Calculated properties

ordered ZrSe0.5Te1.5 (P3m1), sheared by +1.5% between the [11-20] and [0001] axes | PBE+D3(BJ) | avg. NN distance rNN 2.817 Å | shortest Zr–neighbor distance in the first coordination shell 2.682 Å | longest Zr–X distance (X = first-shell neighbor) 2.908 Å
W3Nb4 (R-3m), on the lattice of W3Mo4 | DFT-PBEsol | avg. NN distance rNN 2.666 Å | ⟨d⟩ from the Nb site to its 12 NNs 2.843 Å
Nb2VHfN4 (Pmm2), fixed HfTiNb2N4 cell | DFT-r2SCAN | avg. NN distance rNN 2.176 Å | ⟨d⟩ from the V site to its 6 NNs 2.154 Å
BaGa2As2 (P21/c), -4.5% biaxial strain in the (010) plane, other dimensions held | DFT-PBEsol | avg. NN distance rNN 2.604 Å | shortest As–neighbor distance in the first coordination shell 2.452 Å | longest As–X distance (X = first-shell neighbor) 2.545 Å
dicalcium stannide (Pnma), sheared by +1.5% between the [010] and [100] axes | DFT-PBE | avg. NN distance rNN 3.219 Å | shortest Sn–neighbor distance in the first coordination shell 3.154 Å | longest Sn–X distance (X = first-shell neighbor) 3.718 Å
ordered Sn0.3125Ge0.4375Si0.25 (P3m1), sheared by +3% between the [1-100] and [11-20] axes | DFT-PBEsol | avg. NN distance rNN 2.492 Å | shortest Si–neighbor distance in the first coordination shell 2.406 Å | longest Si–X distance (X = first-shell neighbor) 2.612 Å
SbScSe2Te (R3m), fixed SbGaSe2Te cell | PBE+D3(BJ) | avg. NN distance rNN 2.781 Å | ⟨d⟩ from the Sc site to its 6 NNs 2.805 Å
PbSnNF, sheet, -2.4% biaxial strain in its plane | DFT-PBEsol | avg. NN distance rNN 2.253 Å | height difference Δz between the highest and lowest atoms 2.580 Å | shortest Pb–neighbor distance in the first coordination shell 2.358 Å | longest Pb–X distance (X = first-shell neighbor) 2.434 Å